{"formula": "p(2×2) buckled-dimer reconstruction of clean Ge(100)", "case": "etch step COF2(g) → COF (on 1 Ge) + F (on 1 Ge) (COF2 breaking its C-F bond), simulation box with 1.28 nm² in-plane area", "xc": "r2SCAN+rVV10", "remark": "the saddle covers only a later part of the step", "Δμ⊥ per cell (initial surface → TS, outward positive) [e Å]": -0.31, "q_Hirshfeld(reacting C, TS) [e]": 0.17, "q_Hirshfeld(reacting F, TS) [e]": -0.18}